When a neutral Y-on-Ni antisite (site 2 of 4) in Y3Ni8Ag in Cm (36-atom cell, from the pure elements) is calculated with r2SCAN, the E_f is 2.64 eV.

We ran r²SCAN+rVV10 on neutral interstitial selenium in BiKSSe in No. 160 (pure-element reservoirs, 28-atom supercell) and found that its E_f is 1.55 eV.